{"compound": "α-quartz SiO2", "space_group": "P3221", "system": "sulfur-zirconium pair (SO–ZrSi), in the q = 0 charge state", "method": "r2SCAN meta-GGA", "mean Bader charge on 2 O atoms at 2.4 Å from the defect centre [e]": -1.44, "q_Bader(O) for one atom 2.7 Å from the defect center [e]": -1.44, "q_Bader(Si) for one atom 2.7 Å from the defect center [e]": 3.12, "mean Bader charge on 2 O atoms at 3.3 Å from the defect centre [e]": -1.62, "q_Bader(Si) for one atom 3.3 Å from the defect center [e]": 3.22, "q_Bader(Si) for one atom 3.5 Å from the defect center [e]": 3.22}